At the DFT-r2SCAN level, Al5 Ni1 Sc3 in P-62m, No. 189 shows a lattice constant a of 6.690 Å, a lattice constant c of 4.077 Å, a density of 3.452 g/cm³, a mean distance to the nearest neighbour of 2.631 Å and a shortest distance between two atoms of 2.562 Å.

At the rev-vdW-DF2 level, a neutral vanadium-on-tungsten antisite defect in V2 W1 in Fd-3m, No. 227 (24-atom simulation cell, W-rich chemical potentials) (remark: doubtful: it includes the strain energy of another functional's geometry) shows a formation energy of 0.27 eV.

At the DFT-r2SCAN level, Au2 Zr1 in I4/mmm, No. 139 shows a volume of 18.7 Å³/atom.

At the BEEF-vdW level, a (110) thin film of Au2 La1 (approx. thickness 8 Å, Cu instead of the outermost Au) shows a density of states within about 0.2 eV of the Fermi level of 0.837 states/eV per atom.